Bi1 Br2 Cl2 Li1 in Cmmm, ultrathin sheet, 1 layer | PBE+D3(BJ) | formation energy -1.2 eV atom⁻¹
Ge5 Pb1 in P2₁ | DFT-PBEsol | formation energy 0.2 eV atom⁻¹
ScTaO4 in I41md | DFT-PBEsol | formation energy -3.2 eV atom⁻¹
Hf3 S1 Se7 Ta1 in Cm | PBE+D3(BJ) | formation energy -1.2 eV atom⁻¹
PtNiCu2 in Cm | PET-OMat-S (machine-learned potential) | formation energy -0.1 eV atom⁻¹
Nb2 O8 Ti1 V1 in C222 | DFT-PBE (remark: doubtful: it includes the strain energy of another functional's geometry) | formation energy -2.6 eV atom⁻¹
B8 La1 Th1 W2 in Amm2 | DFT-r2SCAN | formation energy -0.5 eV atom⁻¹
Ba1 Ca2 F8 Sr1 in P2/m | WC (remark: doubtful: it includes the strain energy of another functional's geometry) | formation energy -3.9 eV atom⁻¹
Ge1 N4 O2 Si3 in P1 | SevenNet-0 (machine-learned potential) | formation energy -1.4 eV atom⁻¹
Ge4 S2 Se1 Te1 in Pm | rVV10 | formation energy -0.3 eV atom⁻¹
marcasite-type ruthenium diarsenide | DFT (LDA) (remark: doubtful: it includes the strain energy of another functional's geometry) | formation energy -0.4 eV atom⁻¹
Hf3Zr2N5 in C2/m | PET-MAD-S 1.6 (machine-learned potential) | formation energy -1.9 eV atom⁻¹
BiSbTe3 in P2/m, sheet, 1 layer | DFT (LDA) (remark: doubtful: it includes the strain energy of another functional's geometry) | formation energy -0.1 eV atom⁻¹
Co1 P1 Re1 in Pnma | MACE-MPA-0 (machine-learned potential) | formation energy -0.4 eV atom⁻¹
SbNbS4 in P2/m | SevenNet-0 (machine-learned potential) (remark: doubtful: it includes the strain energy of another functional's geometry) | formation energy -0.6 eV atom⁻¹
titanium trisulfide in P2₁/m | DFT-PBEsol (remark: doubtful: it includes the strain energy of another functional's geometry) | formation energy -1.1 eV atom⁻¹
Au1 Cu1 Hf2 Zr2 in C2/m | PET-MAD-S 1.6 (machine-learned potential) | formation energy -0.3 eV atom⁻¹
cesium silver indium chloride double perovskite | DFT-PBE | formation energy -1.4 eV atom⁻¹
ScGe2SbSe5 in P3m1, sheet, 1 layer | PET-OMAD-S (machine-learned potential) (remark: doubtful: it includes the strain energy of another functional's geometry) | formation energy -0.6 eV atom⁻¹
Cd4 S2 Se1 Te1 in Pm | PET-OMat-S (machine-learned potential) | formation energy -0.6 eV atom⁻¹
O4 Ta1 Ti1 in Pmn2₁ | SevenNet-l3i5 (machine-learned potential) | formation energy -2.8 eV atom⁻¹
Bi1 Sb1 Se1 Te2 in C2/m, ultrathin sheet, 1 layer | DFT (LDA) (remark: doubtful: it includes the strain energy of another functional's geometry) | formation energy -0.2 eV atom⁻¹
nickel monosilicide in Pmmn | PET-OMat-S (machine-learned potential) | formation energy -0.5 eV atom⁻¹ [experimental value: NiSi (Pnma): formation enthalpy = -86.1 kJ/mol, or -0.446 eV/atom (298 K)]
ordered TiSi₀.₅Ge₀.₅ in Pmmm | DFT-PBEsol | formation energy -0.6 eV atom⁻¹